A C atom (in a molecule with no bond to the surface; bonded to 2 H and 2 C; one of 2 alike) of intact adsorbed butanal on hydroxylated (0001) surface of α-Al$_2$O$_3$ with a bridging OH density of 15.3 nm⁻² (at a coverage of 0.73/nm²) was studied in r²SCAN on r²SCAN+rVV10 geometries, where its Bader charge of C (ground state) equals 0.05 e, its Bader charge of C (with the core hole, counting its charge) equals -1.08 e, its adsorbate's gain of Bader electrons with the core hole (which overstates the charge transfer) equals 0.08 and its range of the initial-state C 1s shifts over the like atoms (highest less lowest) equals 0.14 eV.
Within rev-vdW-DF2, the dissociation of adsorbed SiI$_3$CH$_3$ to adsorbed SiI$_2$CH$_3$ and I on Sc/Si-terminated ScSi(010) (unit cell with c < a < b) (remark: this method missed its lab check; it probably has a faster way to split; an earlier saddle may be higher; a reactant or product has no intact minimum) is found to have an energy of the transition state relative to the gas-phase reactant of -2.83 eV.